First-principles data

crystal & symmetry & theory & computed electronic band gap [eV] \\
\hline
GaZn₂Zr & I4/mmm, tetragonal & OFR2 & 0.00 \\